DFT results

Formula  Symmetry  Theory  Result
ordered InP0.5As0.5  R-3m, #166  PET-OMat-S (machine-learned potential)  bulk modulus 60 GPa
TiVC2  P-4m2  GGA-PBEsol  density of states within about 0.2 eV of the Fermi level 0.488 states/eV per atom; mean Fermi velocity 3.786 10⁵ m/s; shear modulus (Hill average) 61.65 GPa; Young's modulus (Hill average) 167.5 GPa; elastic constant C11 287.9 GPa; elastic constant C12 142.4 GPa
BaRh2  Fd-3m  GGA-PBEsol  density of states within about 0.2 eV of the Fermi level 1.289 states/eV per atom; Drude plasma energy (mean over directions) 3.798 eV; resistivity times mean free path, ρλ (mean over directions) 9.705 10⁻¹⁶ Ω m²
Cs2PtC2  P-3m1  PET-OMAD-S (machine-learned potential)  shear modulus (Hill average) 14.58 GPa; Young's modulus (Hill average) 38.77 GPa; elastic constant C11 35.76 GPa; elastic constant C12 20.38 GPa; elastic constant C13 10.35 GPa; elastic constant C33 287.0 GPa